Calculated properties

TaW2Mo (space group No. 6)
functional: PBEsol
bulk modulus B: 284 GPa

K2ThSnS4 (space group No. 10)
functional: PET-MAD-S 1.6+D3(BJ) (machine-learned potential)
bulk modulus B: 40 GPa

Ca4Ir3RhAg2 (space group Cm)
functional: MACE-MPA-0 (machine-learned potential)
bulk modulus B: 82 GPa

NbTaW4 (space group Cmmm)
functional: PET-OMAD-S (machine-learned potential)
bulk modulus B: 246 GPa

Ti3IrRhIn3 (space group No. 174)
functional: PET-MAD-S 1.6 (machine-learned potential)
bulk modulus B: 131 GPa

Mg3Cd3SeTe5 (space group No. 156)
functional: PBEsol
bulk modulus B: 40 GPa

Li2MgHgSb2 (space group P-4m2)
functional: SOGGA
bulk modulus B: 42 GPa

BaTeWO6 (space group No. 143)
functional: PET-OMAD-S+D3(BJ) (machine-learned potential)
bulk modulus B: 53 GPa

ZnSnAsSb (space group No. 24)
functional: PBEsol
bulk modulus B: 53 GPa

I4Br3F (space group No. 44)
functional: PBEsol+D3
remark: doubtful: it relaxed to a cell whose proportions differ from the given one's by over 8%
bulk modulus B: 23 GPa

Ca2Zn2SiAs (space group No. 187)
functional: PET-OMAD-S (machine-learned potential)
bulk modulus B: 54 GPa

Al3In3SbAs5 (space group No. 8)
functional: MACE-MPA-0 (machine-learned potential)
bulk modulus B: 45 GPa

TiPtGe (space group No. 186)
functional: PBEsol
bulk modulus B: 156 GPa

Zr2AgZn6 (space group No. 191)
functional: PET-OMAD-S (machine-learned potential)
bulk modulus B: 95 GPa

Mg3GaN3 (space group No. 123)
functional: PBEsol
bulk modulus B: 105 GPa

Fe7Al2 (space group No. 164)
functional: MACE-MPA-0 (machine-learned potential)
bulk modulus B: 173 GPa

Ba3InO5 (space group No. 140)
functional: PBEsol
bulk modulus B: 70 GPa

Fr2CuCl5 (space group No. 123)
functional: PBEsol
bulk modulus B: 12 GPa

ordered IrSi1.5Ge0.5 (space group No. 6)
functional: PET-OMat-S (machine-learned potential)
bulk modulus B: 158 GPa

BaTa2O6 (space group No. 12)
functional: SevenNet-l3i5 (machine-learned potential)
bulk modulus B: 89 GPa

GaB3AsBi3 (space group Cm)
functional: PBEsol
bulk modulus B: 77 GPa

SiO2 (space group No. 20)
functional: PBEsol
bulk modulus B: 19 GPa
expt.: SiO2 (phase not stated): bulk modulus = 38 GPa (silica)

Ca2LaNi (space group No. 99)
functional: PET-OMat-S (machine-learned potential)
bulk modulus B: 29 GPa

Hf4Ni4AlGaSb2 (space group No. 82)
functional: HISS
bulk modulus B: 148 GPa